First-principles data

LDA on r2SCAN+rVV10 geometries gives a freestanding (100)-oriented tetragonal HfO2 (P42/nmc) thin film with a thickness of 8 cation layers (hkl in the 3.6 × 3.6 × 5.2 Å cell setting, 3 H2O/37 Å² adsorbed on each face) (remark: not checked against measurements) a ΔE_bulk of the parent phase relative to the m-phase (P21/c) of 114.6 meV per cation.

one-shot HSE06 on r2SCAN+rVV10 orbitals and geometries gives a free-standing ZrO2 slab (parent phase: polar orthorhombic Pca21, orientation: (111), cation layers: 5) (polar axis: c, adsorbed HCl: 3 per face, cell area: 46 Å²) (remark: not checked against measurements) a ΔE_bulk of the parent phase relative to the m-phase (P21/c) of 62.4 meV per cation.

r2SCAN+rVV10 gives a freestanding (001)-oriented tetragonal Hf0.5Zr0.5O2 (P42/nmc) thin film with a thickness of 6 cation layers (layered order with alternate Hf and Zr planes, 3.6 × 3.6 × 5.2 Å reference cell for indices, 1×2 in-plane repeat, no surface passivation) (remark: not checked against measurements) a ΔE_bulk of the parent phase relative to the m-phase (P21/c) of 94.5 meV per cation.